Simulation summary

CuSbCl4 [P2/m]
functional: LDA
⟨d⟩ from the Cl site to its 3 NNs: 2.546 angstrom